Calculated properties

crystal & symmetry & case & theory & remark & integrated spin magnetization in the atom's Voronoi volume [electrons] \\
\hline
3C-silicon carbide & F$\bar{4}$3m & Pt$_\text{Si}$ center, 3C polytype, charge 0, spin 1, about Cs symmetry, nucleus: Pt with 4 C at 2.04 to 2.05 Å, part of the defect and with the most spin & PBEsol on HSE06 geometries & the ground state is unsure & 0.418 \\
ferroelectric orthorhombic hafnium dioxide & - & F$_\text{O}$–Y$_\text{Hf}$, charge +1, spin 1/2, on the O site with 3 Hf at a mean 2.10 Å, about C1 symmetry, nucleus: Hf with 7 O at 2.04 to 2.22 Å, 2.17 Å from the atom with the most spin & DD-PBE0 on HSE06 geometries & the electron may be partly the host's own & -0.017 \\